Computed values

[optB88-vdW] La3Pt3Bi4 (I-43d) (remark: doubtful: it includes the strain energy of another functional's geometry): formation energy = -0.88 eV per atom